{"formula": "AlInO3", "sg": "R3c, no. 161", "case": "(11-20) facet, 5.2 Å thin film", "xc": "GGA-PBE", "EA [eV]": 4.87}
{"formula": "β-AlGaO3", "sg": "C2/m, no. 12", "case": "(100) facet, 17.7 Å thin film", "xc": "vdW-DF", "EA [eV]": 3.93}
{"formula": "hexagonal diamond elemental tin", "sg": "P63/mmc, no. 194", "case": "(10-10) facet, 8.0 Å layer with hydrogen surface passivation", "xc": "r²SCAN", "EA [eV]": 3.75}
{"formula": "ZnSe (zinc(II) selenide)", "case": "(110)-cut slab, with a thickness of about 10 Å", "xc": "revTPSS", "EA [eV]": 3.65}
{"formula": "Be2Na2O3", "sg": "P21/c, no. 14", "case": "(001) facet, 7.4 Å thin film", "xc": "GGA-PBEsol", "EA [eV]": 1.66}
{"formula": "Cd3Se4Zn", "sg": "Cm, no. 8", "case": "(010) facet, 6.3 Å thin film", "xc": "PBEsol+D3(BJ)", "EA [eV]": 3.74}
{"formula": "Pb6S3SeTe2", "sg": "P2/m", "case": "(110) surface, 3.8 Å film", "xc": "GGA-PBE", "EA [eV]": 3.80}
{"formula": "Zn5S4Se", "sg": "R3m", "case": "(11-20) surface, 3.9 Å film", "xc": "GGA-PBE", "EA [eV]": 3.33}
{"formula": "BN", "sg": "F-43m", "case": "(110) surface, 6.4 Å film", "xc": "HSE03", "EA [eV]": 3.97, "measured": "BN (cubic, F-43m): electron affinity = -0.3 eV"}
{"formula": "Li2PdO2", "sg": "Immm", "case": "(010) surface, 5.7 Å film", "xc": "GGA-PBE", "EA [eV]": 3.25}
{"formula": "GaIn3SSe3", "case": "atomically thin sheet", "xc": "LDA", "remark": "doubtful", "EA [eV]": 4.67}
{"formula": "HfO3Sn", "sg": "R-3, no. 148", "case": "atomically thin sheet, 1 layer thick", "xc": "rev-vdW-DF2", "EA [eV]": 2.12}
{"formula": "I6Na2Re", "sg": "R-3, no. 148", "case": "atomically thin sheet, 1 layer thick", "xc": "rev-vdW-DF2", "EA [eV]": 5.34}
{"formula": "HfSe2 (hafnium(IV) selenide)", "sg": "P63/mmc, no. 194", "case": "atomically thin sheet, 2 ML", "xc": "r²SCAN", "EA [eV]": 5.58}
{"formula": "icosahedral boron arsenide (B6As)", "case": "(0001) facet, 7.9 Å thin film", "xc": "r²SCAN", "EA [eV]": 4.21}
{"formula": "AsBrZr", "sg": "P3m1, no. 156", "case": "atomically thin sheet, 3 ML", "xc": "vdW-DF-cx", "remark": "doubtful", "EA [eV]": 5.75}